Compound & Space group & System & Method & Remark & Result \\
\hline
HfZr & P-6m2 & Ta substituting for Zr, under +2% of biaxial strain in the (0001) plane, 1 in 18 & PBE & doubtful: it includes the strain energy of another functional's geometry & substitution energy E_sub 0.6 eV \\
monoclinic In6P5As & Cm & - & PBEsol & - & electron effective mass 0.03 m0 \\
monoclinic Ti2GeO6 & C2 & - & SCAN & doubtful: it includes the strain energy of another functional's geometry & excess enthalpy over a mechanical mixture of P3221 TiO2 and P3221 GeO2 -0.424 meV atom⁻¹ \\
rhombohedral Al2AsSb & R3m & (11-20) surface plane, 10.5 Å thick film & PBEsol & - & electron affinity (EA) 4.6 eV \\
ScInN2 & P3m1 & (11-20) surface, 7.1 Å film & PBEsol & - & VBM depth below vacuum 4.7 eV \\
CsNa2 & P63/mmc & - & PBEsol & - & volume per atom 52 Å3/atom \\
tetragonal Ba4Sr & I4/m & (100) surface plane, 5.4 Å thick film & r2SCAN & doubtful: it includes the strain energy of another functional's geometry & surface energy 0.4 J m-2 \\
MoNiSi & - & slab cut parallel to the (110) plane, around 10 Å in thickness, indices relative to the ordered structure's axes, outermost Mo exchanged for Nb & PW91 & - & work function 4.4 eV \\